Computed values

Formula; Space group; System; Method; Remark; Result
NiRh2; Immm; on the lattice of IrRh2; WC; -; net spin moment 0.00 μ_B/atom
SrLa₂S₂H₄; I4/mmm; same cell size and shape as SrAc₂S₂H₄; DFT (PBEsol); without LO-TO splitting; maximum zone-center phonon frequency (no LO-TO splitting) 946 cm^-1